Q: What does r2SCAN meta-GGA give for Ba3O9Pt2 (R-3c)?
A: The absolute value of the spin moment μ_S at the Pt site (SOC included) is 0.41 μ_B and the spin contribution to the total magnetic moment with SOC is 3.66 μB per formula unit.

Q: What does r2SCAN meta-GGA give for CoFe4IrSi2 (P-4m2)?
A: The absolute value of the spin moment μ_S at the Co site (SOC included) is 1.34 μ_B, the absolute value of the spin moment μ_S at the Ir site (SOC included) is 0.20 μ_B and the spin contribution to the total magnetic moment with SOC is 10.61 μB per formula unit.

Task: estimate the r2SCAN meta-GGA result for NpO6PbPd (P-31c).
Answer: absolute value of the spin moment μ_S at the Np site (SOC included) 0.96 μ_B

Task: estimate the r2SCAN meta-GGA result for Gd2O5PtRa (P4/mbm).
Answer: absolute value of the spin moment μ_S at the Gd site (SOC included) 6.82 μ_B

Q: What does r²SCAN+rVV10 give for MnTaTe4 (P2/m)?
A: The absolute value of the spin moment μ_S at the Mn site (SOC included) is 3.92 μ_B, the absolute value of the spin moment μ_S at the Ta site (SOC included) is 0.32 μ_B and the spin contribution to the total magnetic moment with SOC is 4.04 μB per formula unit.

Q: What does r²SCAN+rVV10 give for AgTe3TlU (Cmcm)?
A: The absolute value of the spin moment μ_S at the U site (SOC included) is 2.10 μ_B.

Task: estimate the r²SCAN+rVV10 result for Ag3GdTe3 (R-3).
Answer: absolute value of the spin moment μ_S at the Gd site (SOC included) 6.99 μ_B

Q: What does r2SCAN meta-GGA give for InPt2Rh (I4/mmm)?
A: The absolute value of the spin moment μ_S at the Pt site (SOC included) is 0.25 μ_B, the absolute value of the spin moment μ_S at the Rh site (SOC included) is 0.79 μ_B and the spin contribution to the total magnetic moment with SOC is 1.25 μB per formula unit.

Q: What does r2SCAN meta-GGA give for K2O6PaW (Fm-3m)?
A: The absolute value of the spin moment μ_S at the Pa site (SOC included) is 0.14 μ_B, the absolute value of the spin moment μ_S at the W site (SOC included) is 0.34 μ_B and the spin contribution to the total magnetic moment with SOC is 0.92 μB per formula unit.

Task: estimate the r2SCAN meta-GGA result for Bi2CrSc6 (P-62m).
Answer: absolute value of the spin moment μ_S at the Sc site (SOC included) 0.40 μ_B, absolute value of the spin moment μ_S at the Cr site (SOC included) 3.13 μ_B and spin contribution to the total magnetic moment with SOC 0.87 μB per formula unit

Q: What does r2SCAN meta-GGA give for EuO6OsSr2 (P2_1/c)?
A: The absolute value of the spin moment μ_S at the Eu site (SOC included) is 6.00 μ_B and the absolute value of the spin moment μ_S at the Os site (SOC included) is 1.25 μ_B.

Q: What does r²SCAN+U give for ClOPu (P4/nmm)?
A: The absolute value of the spin moment μ_S at the Pu site (SOC included) is 4.24 μ_B and the spin contribution to the total magnetic moment with SOC is 4.85 μB per formula unit.

Q: What does r²SCAN+rVV10 give for Cl5Pu2 (C2/c)?
A: The absolute value of the spin moment μ_S at the Pu site (SOC included) is 4.95 μ_B and the spin contribution to the total magnetic moment with SOC is 10.71 μB per formula unit.

Task: estimate the r2SCAN meta-GGA result for Hf4CoZn3 (P4/mmm).
Answer: absolute value of the spin moment μ_S at the Co site (SOC included) 1.57 μ_B and spin contribution to the total magnetic moment with SOC 1.27 μB per formula unit

Task: estimate the r²SCAN+U result for BiCs2O6Pu (Fm-3m).
Answer: absolute value of the spin moment μ_S at the Pu site (SOC included) 1.30 μ_B

Task: estimate the r2SCAN meta-GGA result for In2Sc5Te2 (Cmce).
Answer: absolute value of the spin moment μ_S at the Sc site (SOC included) 0.37 μ_B and spin contribution to the total magnetic moment with SOC 3.00 μB per formula unit